Compound  Symmetry  System  Theory  Lowest q = 0 optical phonon frequency ν_opt (minus sign if imaginary) [cm-1]
15R-CSi  R3m, rhombohedral  +1.6% uniaxial strain along [11-20], other dimensions held  GGA-PBEsol  160.3
monoclinic Ca₂GeSe₄Sn  P2/m, monoclinic  -  r²SCAN  -56.60
orthorhombic MoTa₇  Cmmm, orthorhombic  -  r²SCAN  94.25
InB3AsSb3  P3m1  -  r²SCAN  17.70